Al(C2H5)3* → Al(C2H5)2* + C2H5* over NiAl(110) terminated by Al and Ni, acac precoverage 1.2 nm⁻², 1.64 nm² cell, acac: acetylacetonate
functional: rev-vdW-DF2
remark: this method missed its lab check on clean surfaces' barriers
activation energy from the adsorbed reactant: 0.29 eV
transition-state level on the energy profile, with the gas-phase reactant as zero: -0.96 eV

the reaction HCOOH* → COOH* + H* on Ru(0001) precovered with 1.3 chd per nm², 1.59 nm² cell, chd: 1,3-cyclohexadiene
functional: optB88-vdW//rev-vdW-DF2
remark: the same calculation in rev-vdW-DF2 missed its lab check on clean surfaces' barriers; the search may have missed a lower arrangement of the layer
activation energy from the adsorbed reactant: 0.28 eV
reverse activation barrier from the separately adsorbed products: 0.99 eV

the reaction HfHCp(NH)* → HfCp(NH)* + H* on Hf/N-terminated HfN(100)
functional: optB88-vdW//rev-vdW-DF2
remark: the same calculation in rev-vdW-DF2 missed its lab check
activation energy from the adsorbed reactant: 1.14 eV

reaction AlH(N(CH3)3)* → AlH* + N(CH3)3* on Al-terminated D023-ZrAl3(110)
functional: rev-vdW-DF2
remark: this method missed its lab check
activation energy from the adsorbed reactant: 0.65 eV

the reaction MoO2Cl2* → MoO2Cl* + Cl* on Mo(321) precovered with 7.2 Cl per nm², 1.11 nm² cell
functional: RPBE//rev-vdW-DF2
remark: the layer rearranges into a higher form than its reference, and a lower one may exist; the saddle is mainly another motion than the bond's breaking
activation energy from the adsorbed reactant: 0.42 eV
transition-state level on the energy profile, with the gas-phase reactant as zero: 0.02 eV

cleavage of SiH3Cl* into SiH2Cl* and H* on CoSi(100) with Co/Si termination and 1.9 preadsorbed Cp per nm², cell cross-section 1.56 nm^2
functional: optB88-vdW//rev-vdW-DF2
remark: the same calculation in rev-vdW-DF2 missed its lab check on clean surfaces' barriers; it may split as it lands
activation energy from the adsorbed reactant: 0.48 eV

reaction SiHCl3* → SiCl3* + H* on Si-terminated tetragonal MoSi2(112) precovered with 8.1 CO per nm², cell cross-section 1.24 nm^2
functional: rev-vdW-DF2
remark: this method missed its lab check on clean surfaces' barriers; the surface itself rearranges; the layer rearranges into a lower form than its reference; an adsorbed state may be short-lived; the layer has a lower arrangement that the search missed; counts from the reactant's rearranged layer; the top may be too high, as its layer is in a higher form than the reactant's; may include a further rebuilding of the surface; only an estimate, as no saddle converged
activation energy from the adsorbed reactant: 0.66 eV

CH2CHCH2* dissociation to CH2CHCH* + H* on the (100) face of Ni-terminated δ-Ni2Si, axes chosen so that b < a < c, carrying 11.5 Si per nm², cell cross-section 1.05 nm^2
functional: r²SCAN+rVV10//rev-vdW-DF2
remark: the same calculation in rev-vdW-DF2 missed its lab check on clean surfaces' barriers; the surface itself rearranges; the barrier may be too high, as the path starts above the reactants' lowest state
activation energy from the adsorbed reactant: 1.48 eV

dissociation of adsorbed HCOOH to adsorbed CHOH and O on Ir(211) with 1.6 preadsorbed acetylacetonate ligands per nm², 1.82 nm² cell, acac: acetylacetonate
functional: optB88-vdW//rev-vdW-DF2
remark: the same calculation in rev-vdW-DF2 missed its lab check on clean surfaces' barriers; the layer rearranges into a lower form than its reference; the layer has a lower arrangement that the search missed; counts from the reactant's rearranged layer; the top may be too high, as its layer is in a higher form than the reactant's; the search may have missed a lower arrangement of the layer
activation energy from the adsorbed reactant: 0.72 eV

reaction Al(Cp)* → Al* + (Cp)* on Al/Ru-terminated RuAl(110)
functional: rev-vdW-DF2
remark: this method missed its lab check; an adsorbate's ring lies on the surface, and has nearly left its metal
activation energy from the adsorbed reactant: 0.29 eV

the reaction CH3I* → CH3* + I* on Co/Si-terminated CoSi2(110)
functional: RPBE//rev-vdW-DF2
activation energy from the adsorbed reactant: 1.10 eV
transition-state level on the energy profile, with the gas-phase reactant as zero: 0.87 eV

elementary step SiH2I2* → SiHI2* + H* on the F-precovered (10.1 per nm²) Si-terminated RhSi(011) surface of MnP type, axes b < a < c, cell cross-section 1.58 nm^2
functional: r²SCAN+rVV10//rev-vdW-DF2
remark: the same calculation in rev-vdW-DF2 missed its lab check on clean surfaces' barriers; the surface itself rearranges; the layer rearranges into a lower form than its reference; the layer has a lower arrangement that the search missed; the barrier may be too high, as the path starts above the reactants' lowest state; counts from the reactant's rearranged layer; the top may be too high, as its layer is in a higher form than the reactant's; may include a further rebuilding of the surface
activation energy from the adsorbed reactant: 2.42 eV

reaction Si2H6* → 2 SiH3* on Ni/Si-terminated NiSi(111) precovered with 1.3 iPr-amd per nm², 1.54 nm² cell, iPr-amd: N,N'-diisopropylacetamidinate
functional: r²SCAN+rVV10//rev-vdW-DF2
remark: the same calculation in rev-vdW-DF2 missed its lab check on clean surfaces' barriers; an adsorbed state may be short-lived
activation energy from the adsorbed reactant: 0.41 eV

the reaction SiH3N(CH3)2* → SiH2N(CH3)2* + H* on Si-terminated NbSi2(10-12) precovered with 13.7 Si per nm², 1.53 nm² cell
functional: r²SCAN+rVV10//rev-vdW-DF2
remark: the same calculation in rev-vdW-DF2 missed its lab check on clean surfaces' barriers; the surface itself rearranges; the layer has a lower arrangement that the search missed; the barrier may be too high, as the path starts above the reactants' lowest state
activation energy from the adsorbed reactant: 1.02 eV

SiICH3* → SiCH3* + I* on Si-terminated HfSi(210) (b < c < a)
functional: rev-vdW-DF2
remark: this method missed its lab check; the top lies below the separated reactants or products
activation energy from the adsorbed reactant: 0.17 eV

the reaction Ti(N(CH3)2)2Cl2* → Ti(N(CH3)2)2Cl* + Cl* on Si-terminated C54-TiSi2(111) precovered with 8.8 Cl per nm², 1.36 nm² cell
functional: r²SCAN+rVV10//rev-vdW-DF2
remark: the same calculation in rev-vdW-DF2 missed its lab check on clean surfaces' barriers; the surface itself rearranges; the layer rearranges into a lower form than its reference; the barrier may be too high, as the path starts above the reactants' lowest state; the saddle has no imaginary mode on a rigid slab; counts from the reactant's rearranged layer; the top may be too high, as its layer is in a higher form than the reactant's; the search may have missed a lower arrangement of the layer; may include a further rebuilding of the surface
activation energy from the adsorbed reactant: 2.12 eV

reaction Al(CH3CH(CH2)CH3)2(acac)* → Al(CH3CH(CH2)CH3)(acac)* + CH3CH(CH2)CH3* on Al/Cu-terminated θ-CuAl2(101), acac: acetylacetonate
functional: RPBE//rev-vdW-DF2
remark: the reactant is unbound in this method, so this means little
activation energy from the adsorbed reactant: 0.60 eV

reaction Rh(EtCp)(chd)* → Rh(cyclo[CH2CHCHCHCHCH])(EtCp)* + H* on Rh(211), chd: 1,3-cyclohexadiene
functional: r²SCAN+rVV10//rev-vdW-DF2
remark: the same calculation in rev-vdW-DF2 missed its lab check; an adsorbate's ring lies on the surface, and has nearly left its metal; the slab's lower magnetic state isn't used; further bonds break past the saddle
activation energy from the adsorbed reactant: 0.56 eV

reaction Ta((CH3)3CN)(N(CH3)2)3(NH)* → Ta((CH3)3CN)(N(CH3)2)2(NH)* + N(CH3)2* on N-terminated ε-TaN(10-11)
functional: r²SCAN+rVV10//rev-vdW-DF2
remark: the same calculation in rev-vdW-DF2 missed its lab check
activation energy from the adsorbed reactant: 0.76 eV

elementary step *AlH2(N(CH3)3) → *AlH2 + *N(CH3)3 on the Al termination of Ni2Al3(10-11)
functional: r²SCAN+rVV10//rev-vdW-DF2
remark: the same calculation in rev-vdW-DF2 missed its lab check; only an estimate, as no saddle converged
activation energy from the adsorbed reactant: 0.87 eV

reaction Ti(CH3CH(CH2)CH3)CpCl2* → Ti(CH3C(CH2)CH3)CpCl2* + H* on Al-terminated γ-TiAl(110)
functional: rev-vdW-DF2
remark: this method missed its lab check; the barrier may be far too high, as the path may not begin at the reactant's lowest pose; further bonds break past the saddle
activation energy from the adsorbed reactant: 0.67 eV

reaction Ru(cyclo[CCHCHCHCH])* → Ru* + cyclo[CCHCHCHCH]* on Ru/Si-terminated CsCl-type RuSi(110) precovered with 14.4 Si per nm², cell cross-section 0.97 nm^2
functional: r²SCAN+rVV10//rev-vdW-DF2
remark: the same calculation in rev-vdW-DF2 missed its lab check on clean surfaces' barriers; the surface itself rearranges; the layer rearranges into a higher form than its reference, and a lower one may exist; an adsorbed state may be short-lived; only an estimate, as no saddle converged
activation energy from the adsorbed reactant: 2.35 eV

reaction AlH3(N(CH3)3)* → AlH2(N(CH3)3)* + H* on Al-terminated Al3Ta(110) precovered with 17.2 Al per nm², cell cross-section 1.4 nm^2
functional: rev-vdW-DF2
remark: this method missed its lab check on clean surfaces' barriers
activation energy from the adsorbed reactant: 0.31 eV
transition-state level on the energy profile, with the gas-phase reactant as zero: -0.48 eV

reaction Si3H8* → SiH3SiH2* + SiH3* on Si-terminated Mo3Si(110) precovered with 3.7 N(CH3)2 per nm², cell cross-section 1.35 nm^2
functional: RPBE//rev-vdW-DF2
remark: the layer rearranges into a higher form than its reference, and a lower one may exist; an adsorbate has partly split; the search may have missed a lower arrangement of the layer
activation energy from the adsorbed reactant: 0.38 eV
reverse activation barrier from the separately adsorbed products: 0.77 eV